crystal & symmetry & theory & electron mean free path at 300 K [nm] \\
\hline
hexagonal Lu₃Si₃B₂H & P-62m, no. 189 & phonons alone in PBEsol, at 300 K & 6.3 \\